Computed values

1. AlGa2N2Sb (Cm): MACE-MPA-0 (machine-learned potential) Hill-averaged shear modulus GH 20.48 GPa, VRH Young's modulus 53.03 GPa, ω_max(Γ) of the simulation cell 730.3 cm⁻¹, Hill-averaged Poisson ratio 0.295, polycrystalline P-wave velocity 3.802 km s⁻¹, transverse wave speed cT in a polycrystalline solid 2.051 km s⁻¹
2. Al2CuNi (P4/mmm): DFT-LDA volume per atom 11.8 Å3/atom
3. L12 FeNi3 (Pm-3m), (111) surface, 4.0 Å film: DFT-LDA work function 5.14 eV
4. Ag (Fm-3m), Pt_Ag center, 1/27 substitution: PET-OMat-S (machine-learned potential) ΔE_sub -0.10 eV
5. GeSn2N4 (P21/m): GGA-PBEsol lattice parameter a 8.521 Å, lattice parameter b 3.309 Å, length of lattice vector c 8.605 Å, mass density 5.730 g cm⁻³, mean NN distance 1.923 Å, lattice parameter β (conventional cell) 119.0 °
6. NiO (R-3m), neutral O_i center, O-rich environment, 28 atoms per supercell: vdW-DF-cx (remark: doubtful: it includes the strain energy of another functional's geometry) formation energy 1.72 eV
7. BiSbSeTe2 (P1), neutral Se interstitial, 30-atom cell, from the pure elements: r²SCAN (remark: doubtful: it includes the strain energy of another functional's geometry) formation energy 1.72 eV
8. (1 1 1)-oriented L12-ordered CuAu3 surface, film thickness 9.2 Å: GGA-PBE work function 5.11 eV
9. (1 0 0)-oriented WTiO4 surface (I-4m2), film thickness 7.8 Å: r²SCAN (remark: doubtful) work function 3.63 eV
10. In2Sc5YN8 (R3m), C_N center (site 7 of 8), 1/24 substitution: GGA-PBE ΔE_sub 3.23 eV
11. KCl (Pm-3m): HSE06@PBE theoretical bandgap 6.93 eV [experimental value: KCl (Fm-3m): band gap = 8.7 eV]
12. cristobalite-like BPO4, Ge_P center, 1/5 substitution: GGA-PBE (remark: doubtful) ΔE_sub 4.86 eV
13. YVRu2 (P4/mmm), (110) surface, 8.7 Å film: WC electronic DOS in a window of about ±0.2 eV centered on the Fermi energy 0.918 states/eV per atom
14. ScInGaN3 (Imm2), neutral Sc vacancy, under -2.4% of biaxial strain in the (001) plane ({001} on the underlying tetragonal axes), 30-atom cell, from the pure elements: SevenNet-l3i5+D3(BJ) (machine-learned potential) formation energy 9.36 eV
15. rhombohedral AlLaO3: GGA-PBEsol lattice parameter a 5.353 Å, length of lattice vector c 13.04 Å [experimental value: a = 3.792 Å (pseudocubic perovskite, single crystal, pseudocubic cell)]
16. ZrVP (Pnma), (100) surface, 9.8 Å film: GGA-PBEsol mean NN distance 2.477 Å, film thickness t from the outermost nuclear positions 9.500 Å, smallest interatomic separation 2.370 Å
17. TiSnS4 (Imma), (110) surface, 10.0 Å film: r²SCAN theoretical bandgap 1.14 eV
18. Sc3AlN4 (R-3m): r²SCAN lattice parameter a 3.117 Å, length of lattice vector c 30.41 Å
19. (0 1 0)-oriented AlBN2 surface (Cm), film thickness 4.0 Å: GGA-PBEsol ionisation energy 4.83 eV
20. (11-20)-oriented CrCuSe2 surface (R3m), film thickness 7.4 Å: vdW-DF2 magnetic moment 0.75 μB per atom
21. Ge13Si (R3m), neutral Ge vacancy (site 10 of 13), 42-atom cell: r²SCAN average outward breathing displacement of the defect's nearest neighbours -0.337 Å, largest host-atom relaxation distance 0.365 Å
22. FeS (P4/nmm), sheet, 2 layers: DFT-LDA (remark: doubtful) work function 5.09 eV
23. monteponite (CdO), (0 0 1) face, film thickness 14.1 Å: DFT-LDA work function 5.11 eV
24. ordered MoS1.5Se0.5 (P-3m1), neutral v_Mo center (next to 6 S), 36 atoms per supercell: PBE+D3(BJ) (remark: doubtful: the moment doesn't fit the electron count, so bands are partly filled on this k-mesh) total magnetic moment per cell 1.36 μ_B, largest atomic spin magnetic moment 0.125 μ_B